Within r²SCAN, In2Sn3Si2 in No. 2 is found to have a total magnetic moment per atom of 0.0 μB/atom.

Within r²SCAN, Gd3In5O12 in No. 230 (remark: the magnetic order is undecided) is found to have a total magnetic moment per atom of 1.1 μB/atom.

Within r²SCAN+rVV10, LaScC2 in No. 11 is found to have a total magnetic moment per atom of 0.0 μB/atom.

Within r²SCAN, Nb3Mn2FeC in No. 227 is found to have a total magnetic moment per atom of 0.8 μB/atom.

NiPd6InTe in No. 139 was studied in PBEsol (remark: the magnetic order is undecided), where its total magnetic moment per atom equals 0.0 μB/atom.

Within r²SCAN+rVV10, Bi2GeS5 in C2/m is found to have a total magnetic moment per atom of 0.0 μB/atom.

Within r²SCAN, Al4Si4C7 in No. 166 is found to have a total magnetic moment per atom of 0.0 μB/atom.

Within r²SCAN, SrCd2O3 in C2/m is found to have a total magnetic moment per atom of 0.0 μB/atom.